First-principles data

compound, method, remark, result
ScRh3(111)/PtS2(0001), r2SCAN+rVV10, this method failed a lab check: work of separation, work of separation 2.05 J/m²
PbBrF(001)/t-HfO2(001), r2SCAN+rVV10 with HSE06 band edges, -, valence offset (film less substrate) 1.30 eV
KGa3(112)/tetragonal BaTiO3(100), r2SCAN+rVV10, -, work of separation 0.90 J/m²; shortest distance across 1.93 Å; interface dipole -0.56 eV
PtCoO2(11-20)/HgCdTe2(001) [zincblende (100)], r2SCAN+rVV10, this method failed a lab check: work of separation, work of separation 1.04 J/m²